[r2SCAN] NiSi (space group Pnma), freestanding 1.84-nm-thick (010)-oriented thin film, 11 atomic layers, with 3.5 H atoms/nm² adsorbed in an ordered layer on the top face: vertical distance of hydrogen above the slab's uppermost atom = 1.34 Å, minimum distance between adsorbed H and its nearest Si neighbor = 1.49 Å
[r2SCAN] NiAl (space group Pm-3m), free-standing 0.72 nm thick (100) film, 5 atomic layers, both faces Al-terminated, with 6.1 H atoms/nm² adsorbed in an ordered layer on the top face: vertical distance of hydrogen above the slab's uppermost atom = 1.60 Å, minimum distance between adsorbed H and its nearest Al neighbor = 1.60 Å
[r2SCAN] Ir (space group Fm-3m), free-standing 1.09 nm thick (110) film, 8 atomic layers, with 9.5 H atoms/nm² adsorbed in an ordered layer on the top face: vertical distance of hydrogen above the slab's uppermost atom = 1.15 Å, minimum distance between adsorbed H and its nearest Ir neighbor = 1.79 Å